Calculated properties

At the DFT-PBEsol level, the (11-20) surface of NaLiCuF6 (P312) (5.0 Å film) shows a surface formation energy of 0.39 J/m².
According to DFT (r2SCAN), a (100) slab of LaCuO₃ (Pbcm) (film 8.0 angstroms in thickness) has a surface formation energy of 0.87 J/m².
At the DFT (r2SCAN) level, a (101) slab of IrCu (P4/nmm) (film 10.1 angstroms in thickness) shows a surface formation energy of 2.40 J/m².
At the DFT (r2SCAN) level, the (10-10) surface of Y3Ni2AuIn3 (P-62m) (13.0 Å film) shows a surface formation energy of 1.42 J/m².